First-principles data

(cyclopentadienyl)tris(dimethylamido)hafnium adsorbed on a full inhibitor layer of (dimethylamino)trimethylsilane (bound by SiMe3(NMe2) → SiC5H14N* + ½ H2; 1.9 per nm²), less one molecule per cell, on bare Ru(0001) (1.57 nm² cell) was studied in r2SCAN+rVV10, where its d_min(Hf_molecule–Ru_surface) equals 2.97 Å, its d_min(N_molecule–Ru_surface) equals 2.19 Å, its height of the precursor's Hf relative to the undisturbed layer's topmost non-H atom equals -1.9 Å and its adsorbate net charge from Bader analysis equals 0.00 e.